According to PBEsol, a (001)-oriented surface of BaH$_4$O$_2$Br$_2$ (C2/c) (7.6 Å thick film) has a surface energy γ of 0.2 J/m^2.